At the r²SCAN+rVV10 level, Ca6AsN2I3 [C2/m] shows an n-type DOS effective mass of 1.4 m_e, an effective density of states at the conduction band edge at 300 K of 4.3e+19 cm^-3, an energy separation to the next conduction band of 0.31 eV, a m_h of 7.4 m_e, a valence-band density-of-states effective mass of 7.7 m_e and an effective density of states in the valence band at 300 K of 5.4e+20 cm^-3.
At the DFT (r2SCAN) level, cubic CoZn6 [Fm-3m] shows a computed energy band gap of 0.00 eV.
At the r²SCAN+rVV10 level, tetragonal Au4Ba2Bi3Sn [P-4m2] shows a shortest Au–Bi bond length of 2.79 Å, a shortest Au–Sn bond length of 2.85 Å and a shortest Ba–Au bond length of 3.65 Å.
According to DFT (r2SCAN), Zr3Zn5 [Cmcm] has an interband ε_2 at 3 eV of 11 and an interband ε_2 at 5 eV of 8.6.
According to r²SCAN+U, monoclinic BaO3V [Cm] has an E_VBM − E_VBM(opposite spin) of 1.75 eV and a CBM offset between the two spin channels of 0.11 eV.
At the DFT (r2SCAN) level, triclinic I4K2O20U3 [P-1] shows a hole effective mass at 10° from the a axis of 14 m_e and an effective hole mass at 21 degrees from the direction perpendicular to the a–c plane of 26 m_e.
According to r²SCAN+rVV10, cubic Cl6IrRb2 [Fm-3m] has a total spin moment M_spin with spin–orbit coupling (SOC) of 0.54 μB per formula unit.
According to r²SCAN+rVV10, monoclinic AgBaS4V [P2_1/m] has a ΔE_f of -1.20 eV atom⁻¹.
At the DFT (r2SCAN) level, orthorhombic AgGa2In2 [Ibam] shows a bare conduction-electron plasma energy E_p of 6.62 eV, a smallest principal Drude plasma energy ħω_p of 5.56 eV, an energy of the lowest plasmon mode of 12.00 eV, a −Re(ε)/Im(ε) at a wavelength of 633 nm of 1.2, a solar absorptance α_s (opaque) of 18 % and a luminous transmittance of a 10 nm thick film of 16 %.
At the r²SCAN+U+rVV10 level, Cs2TlTiCl6 [P-1] shows an effective density of states in the valence band at 300 K of 1.9e+20 cm^-3, a spacing between the uppermost valence band and the next one of like spin of 1.04 eV and an energy distance to the opposite-spin VBM of 1.10 eV.
At the DFT (r2SCAN) level, tetragonal B4CaRu4 [P4_2/n] shows a volume per atom of 12.3 Å^3/atom.
According to DFT (r2SCAN), Y4Pd15Bi [P4/mmm] has a ⟨V_Bader⟩(Y) of 13.2 Å³, a ⟨V_Bader⟩(Pd) of 18.1 Å³ and a ⟨V_Bader⟩(Bi) of 18.5 Å³.